Crystal & Space group & System & Method & Remark & DOS within ~0.2 eV of EF [states/eV per atom] \\
\hline
AlB2-type MgB2(10-11) & #191 & 8.5 Å film & rMS-RPBEl & - & 0.242 \\
tetragonal CaPt3Si(100) & #107 & 8.0 Å film & r²SCAN & doubtful & 0.353 \\